According to HSE06+D3, LiCaAs (Pnma) has a magnetic moment of 0.00 μB per atom.
At the r2SCAN+U level, monoclinic Na2NiSiO4 (Pc, #7) shows a magnetic moment of 0.00 μB per atom.
According to r²SCAN, monoclinic Sc5Co (C2/m, #12) has a magnetic moment of 0.00 μB per atom.
According to r²SCAN, rhombohedral Li3MgMnN3 (R-3, #148) has a magnetic moment of 0.00 μB per atom.